Calculated properties

DFT (LDA) run on ScIn2GaO6 (scandium indium gallium oxide) (space group R3, #146), +1% biaxial strain in the (0001) plane finished: mean atomic volume = 11.6 Å3/atom